- free-standing (110)-cut slab of CaF₂-type CeO2 (Fm-3m) containing 8 cation planes, ε_∥ = +2% (biaxial), no surface passivation: r²SCAN+rVV10 (remark: the same calculation in HSE06 missed its lab check; the k-mesh can miss a band edge) ionisation potential from the bulk valence band maximum averaged over the two faces 5.53 eV
- amorphous Ga-Zn mixed oxide with a molar Ga-to-Zn ratio of 2:1, Ga atom (bonded to 4 O; to 5 O without the defect; 2.15 Å from the defect) at interstitial H (charge -1; as a hydroxyl; nearest metals Ga at 2.2 Å, Ga at 2.2 Å, Zn at 2.4 Å, Ga at 2.9 Å and Ga at 3.1 Å): r2SCAN (remark: not checked against measurements; a learned potential made the glass; metals trap two of the electrons; without the cell's charged background, about 0.2 eV higher per unit of positive charge; with the core hole its sign may differ) initial-state Ga 1s core-level shift (CLS) from the mean Ga binding energy in the defect-free film 0.25 eV, Ga 1s BE shift (initial state only, same atom, defective minus pristine) 0.18 eV